Simulation summary

r2SCAN meta-GGA gives rhombohedral MgSiF₆ (space group R3̄) a magnetic moment of 0.00 Bohr magnetons per atom.

r2SCAN meta-GGA predicts that the (010) facet of triclinic WTa₆PdLa₈O₃₂ (space group P1) has a surface energy γ of 1.24 J m⁻².

HSE06 hybrid DFT predicts that rhombohedral YCs₂Sb₄O₁₂F (space group R3̄) has a calculated minimum direct band gap of 4.17 eV.

r2SCAN+rVV10 gives the (100) facet of full-Heusler SnTiFe₂ a surface energy γ of 1.95 J m⁻².

r2SCAN+rVV10 predicts that orthorhombic LuTbBr₃ (space group Pbam) has a volume per atom of 33.5 A^3/atom.

r2SCAN meta-GGA predicts that orthorhombic ThLa₃O₆I (space group Cmcm) has a heat of formation of -3.61 eV per atom.

HSE06 hybrid DFT predicts that rhombohedral WSn₂MgO₆ (space group R3) has a heat of formation of -1.91 eV per atom.

r2SCAN meta-GGA gives the (012) facet of orthorhombic NiCa₂Si₃ (space group Fmmm) (without spin polarization) a surface energy γ of 1.10 J m⁻².

DFT (PBEsol) predicts that orthorhombic Cu₂NiCeLa (space group Cmcm) has a volume per atom of 19.7 A^3/atom.

r2SCAN meta-GGA predicts that Mg4W13Ru12 (space group I-43m) (no spin) has a heat of formation of 0.14 eV per atom.

r2SCAN meta-GGA predicts that CuNi2O4 (space group Fd-3m) has a crystallographic density Dx of 6.09 g cm⁻³, an energy relative to the most stable decomposition products of -15 meV atom⁻¹, an energy of cohesion of 4.51 eV per atom and a density of states at the Fermi level of 0.62 per eV per atom.

r2SCAN meta-GGA predicts that the (310) facet of orthorhombic Fe₁₆ZrHf₃Sc₄ (space group Cmm2) has a surface energy γ of 2.44 J m⁻².